[r²SCAN] Na5HBr3F in Cm: lowest optical phonon at the zone centre (negative if imaginary) = 42.21 cm⁻¹, mean electronic relative permittivity = 2.600, long-wavelength refractive index (mean over directions) = 1.613
[GGA-PBEsol] tantalum tungsten vanadium carbide (Ta2WV2C5) in P3m1: lowest optical phonon at the zone centre (negative if imaginary) = 62.49 cm⁻¹
[GGA-PBEsol] TiCu2 intermetallic in P6/mmm: lowest optical phonon at the zone centre (negative if imaginary) = 80.67 cm⁻¹, resistivity from phonons at 300 K (in the basal plane) = 28.27 μΩ cm, resistivity from phonons at 300 K (along c) = 16.07 μΩ cm, electron-phonon coupling constant λ = 0.516, electrons' mean free path at 300 K = 4.241 nm
[GGA-PBEsol] In3GaAsPSb2 in Cm: lowest optical phonon at the zone centre (negative if imaginary) = 34.44 cm⁻¹
[SevenNet-l3i5+D3(BJ) (machine-learned potential)] sodium aluminum gallium telluride (Na2AlGaTe4) in I-42m: lowest optical phonon at the zone centre (negative if imaginary) = 52.30 cm⁻¹
[PET-OMAD-S (machine-learned potential)] Ba2Sr2Cd4Si3Ge in I4mm, with the lattice vectors of Ba2Sr2Mg4Si3Ge: lowest optical phonon at the zone centre (negative if imaginary) = 62.98 cm⁻¹
[GGA-PBEsol] orthorhombic NiGe, under biaxial strain of -3% in the (001) plane, other dimensions fixed: lowest optical phonon at the zone centre (negative if imaginary) = 114.0 cm⁻¹
[GGA-PBEsol] FeAl intermetallic in Cmcm: lowest optical phonon at the zone centre (negative if imaginary) = 138.2 cm⁻¹
[PET-MAD-S 1.6 (machine-learned potential)] Pt3Ag2Cu intermetallic in P-3m1, uniaxial ε_[11-20] = +2%, ε_⊥ = 0: lowest optical phonon at the zone centre (negative if imaginary) = 28.94 cm⁻¹
[HSE] calcium bismuth hafnium oxide (CaBi2HfO6) in R3: lowest optical phonon at the zone centre (negative if imaginary) = 73.59 cm⁻¹
[HSE] PtIr2Cu3 in P-6m2, +2.25% biaxial strain in the (0001) plane: lowest optical phonon at the zone centre (negative if imaginary) = 40.43 cm⁻¹
[PET-MAD-S 1.6 (machine-learned potential)] LiPd2Sn intermetallic in Fm-3m, with the lattice vectors of ZrPd2Sn: lowest optical phonon at the zone centre (negative if imaginary) = 65.03 cm⁻¹
[r²SCAN] Ba4P2O in Cmce, under biaxial strain of +0.5% in the (001) plane: lowest optical phonon at the zone centre (negative if imaginary) = -26.82 cm⁻¹
[PET-MAD-S 1.6 (machine-learned potential)] NiAs-type TiS, uniaxial strain ∥ [1-100]: -2.4%: lowest optical phonon at the zone centre (negative if imaginary) = 220.4 cm⁻¹
[r²SCAN] Cu2SiS3 in Cmc21: lowest optical phonon at the zone centre (negative if imaginary) = 68.87 cm⁻¹, mean electronic relative permittivity = 7.817, long-wavelength refractive index (mean over directions) = 2.796
[r²SCAN+D3(BJ)] SiCl4 in C2/c, pressure: 3 GPa: lowest optical phonon at the zone centre (negative if imaginary) = 65.99 cm⁻¹
[HSE] LaSn2 intermetallic in P-3m1, with the lattice vectors of SrSn2: lowest optical phonon at the zone centre (negative if imaginary) = 81.75 cm⁻¹
[r²SCAN] Ga4Al3P3Sb4 in R3m, +4.5% [0001]/[1-100] shear strain: lowest optical phonon at the zone centre (negative if imaginary) = 31.30 cm⁻¹
[GGA-PBEsol] CsBrF2 in Pnnm, at 2 GPa: lowest optical phonon at the zone centre (negative if imaginary) = 11.56 cm⁻¹, mean electronic relative permittivity = 2.659, long-wavelength refractive index (mean over directions) = 1.631
[HSE06+D3] Pb2ZnI6 in P-31m: lowest optical phonon at the zone centre (negative if imaginary) = 10.76 cm⁻¹
[GGA-PBEsol] indium zirconium fluoride (In2ZrF6) in C2/m, uniaxial ε_[100] = +2%, ε_⊥ = 0: lowest optical phonon at the zone centre (negative if imaginary) = 38.21 cm⁻¹, mean electronic relative permittivity = 3.273, long-wavelength refractive index (mean over directions) = 1.809
[GFN1-xTB (tight binding)] 1T-PtS2 in P-3m1 (remark: doubtful: it relaxed to a cell whose proportions differ from the given one's by over 8%): lowest optical phonon at the zone centre (negative if imaginary) = -203.7 cm⁻¹
[PET-OMAD-S+D3(BJ) (machine-learned potential)] barium bismuth oxide (BaBi2O4) in C2/m, under biaxial strain of +2.4% in the (100) plane, other dimensions fixed: lowest optical phonon at the zone centre (negative if imaginary) = 41.36 cm⁻¹
[HSE] AuBiOS in Cmme: lowest optical phonon at the zone centre (negative if imaginary) = -33.54 cm⁻¹
[PET-OMAD-S+D3(BJ) (machine-learned potential)] potassium iridium sulfide (KIrS2) in R3m, uniaxial strain ∥ [0001]: -1.5%: lowest optical phonon at the zone centre (negative if imaginary) = 124.8 cm⁻¹
[GGA-PBEsol] NbFe4Au intermetallic in F-43m: lowest optical phonon at the zone centre (negative if imaginary) = 139.7 cm⁻¹
[PET-OMAD-S (machine-learned potential)] Cd4Hg2STe5 in P3m1, under biaxial strain of +1% in the (0001) plane: lowest optical phonon at the zone centre (negative if imaginary) = 14.55 cm⁻¹
[PET-MAD-S 1.6 (machine-learned potential)] AuCuIn4 intermetallic in P4/mmm, under biaxial strain of +1% in the (110) plane: lowest optical phonon at the zone centre (negative if imaginary) = 54.14 cm⁻¹
[r²SCAN] Ba3Bi4O9 in R32: lowest optical phonon at the zone centre (negative if imaginary) = 16.27 cm⁻¹, mean electronic relative permittivity = 5.131, long-wavelength refractive index (mean over directions) = 2.265, birefringence (extraordinary less ordinary index) = -0.126
[GGA-PBEsol] yttrium scandium copper telluride (YScCu2Te4) in P2/m: lowest optical phonon at the zone centre (negative if imaginary) = 41.15 cm⁻¹
[r²SCAN] Ga2STe2 in Imm2, pressure: 4 GPa: lowest optical phonon at the zone centre (negative if imaginary) = 63.93 cm⁻¹, mean electronic relative permittivity = 8.594, long-wavelength refractive index (mean over directions) = 2.932
[GGA-PBEsol] Ir2AgAuSn8 intermetallic in I4/mmm, +6.75% [001]/[100] shear strain: lowest optical phonon at the zone centre (negative if imaginary) = 54.22 cm⁻¹